Simulation summary

[rev-vdW-DF2] adsorbate-free α-Al2O3(0001), ordered monolayer of the phosphonic acid C4H11O3P (R-PO(OH)2 → RPO3H* + H*, R = butyl, H* on a surface anion), 3.41 molecules/nm², 2 per cell (remark: this kind of calculation missed its lab check; protons moved, so the layer isn't quite the equation's product; includes a rearrangement of the surface): monolayer thickness (from the uncoated surface's top atom to the molecules', not counting H) = 7.0 Å
[rev-vdW-DF2] pristine (111) facet of Cu, ordered monolayer of the amine C10H6F17N (R-NH2 → RNH2*, R = 1H,1H,2H,2H-perfluorodecyl), 2.6 molecules/nm², 1 per cell (remark: this kind of calculation missed its lab check): monolayer thickness (from the uncoated surface's top atom to the molecules', not counting H) = 11.6 Å
[rev-vdW-DF2] clean TiN(100), ordered monolayer of the phosphonic acid C4H11O3P (R-PO(OH)2 → RPO3* + H2, R = butyl), 3.2 molecules/nm², 2 per cell (remark: this kind of calculation missed its lab check): monolayer thickness (from the uncoated surface's top atom to the molecules', not counting H) = 5.8 Å
[rev-vdW-DF2] clean monoclinic WO3(001), ordered monolayer of the amine C18H39N (R-NH2 → RNH2*, R = octadecyl), 3.69 molecules/nm², 2 per cell (remark: this kind of calculation missed its lab check): monolayer thickness (from the uncoated surface's top atom to the molecules', not counting H) = 14.7 Å
[rev-vdW-DF2] pristine (0001) facet of Co, ordered monolayer of the phosphonic acid C11H25O4P (R-PO(OH)2 → RPO3H* + ½ H2, R = 11-hydroxyundecyl), 4.76 molecules/nm², 1 per cell (remark: this kind of calculation missed its lab check): monolayer thickness (from the uncoated surface's top atom to the molecules', not counting H) = 17.0 Å
[rev-vdW-DF2] pristine (110) facet of W, ordered monolayer of the alkyne C6H10 (R-C≡CH → RCC* + ½ H2, R = butyl), 3.54 molecules/nm², 1 per cell (remark: this kind of calculation missed its lab check): monolayer thickness (from the uncoated surface's top atom to the molecules', not counting H) = 5.4 Å
[rev-vdW-DF2] dimerized Ge(100)-(2×1) with each dimer atom's dangling bond saturated by one H, ordered monolayer of the alkene C4H8 (Ge-H* + R-CH=CH2 → Ge-CH2CH2R*, R = ethyl), 3.13 molecules/nm², 1 per cell (remark: this kind of calculation missed its lab check): monolayer thickness (from the uncoated surface's top atom to the molecules', not counting H) = 3.9 Å
[rev-vdW-DF2] clean monoclinic HfO2(-111), ordered monolayer of the carboxylic acid C13H26O2 (R-COOH → RCOO* + H*, R = dodecyl, H* on a surface anion), 4.58 molecules/nm², 2 per cell (remark: this kind of calculation missed its lab check): monolayer thickness (from the uncoated surface's top atom to the molecules', not counting H) = 13.3 Å
[rev-vdW-DF2] clean Cu2O(111), ordered monolayer of the phosphonic acid C11H26NO3P (R-PO(OH)2 → RPO3H* + H*, R = 11-aminoundecyl, H* on a surface anion), 4.84 molecules/nm², 3 per cell (remark: this kind of calculation missed its lab check; a non-stoichiometric surface may be more stable; not every molecule is bonded to the surface; protons moved, so the layer isn't quite the equation's product; includes a rearrangement of the surface): monolayer thickness (from the uncoated surface's top atom to the molecules', not counting H) = 15.3 Å
[rev-vdW-DF2] bare rutile TiO2(110), ordered monolayer of the thiol C8H18S (R-SH → RS* + H*, R = octyl, H* on a surface anion), 2.61 molecules/nm², 1 per cell (remark: this kind of calculation missed its lab check; sensitive to the slab's thickness): monolayer thickness (from the uncoated surface's top atom to the molecules', not counting H) = 5.5 Å
[rev-vdW-DF2] bare rutile SnO2(110), ordered monolayer of the thiol C12H26S (R-SH → RS* + H*, R = dodecyl, H* on a surface anion), 3.11 molecules/nm², 2 per cell (remark: this kind of calculation missed its lab check; sensitive to the slab's thickness): monolayer thickness (from the uncoated surface's top atom to the molecules', not counting H) = 9.7 Å
[rev-vdW-DF2] pristine (110) facet of Ta, ordered monolayer of the phosphonic acid C6H7O3P (R-PO(OH)2 → RPO3H* + ½ H2, R = phenyl), 3.72 molecules/nm², 2 per cell (remark: this kind of calculation missed its lab check): monolayer thickness (from the uncoated surface's top atom to the molecules', not counting H) = 6.9 Å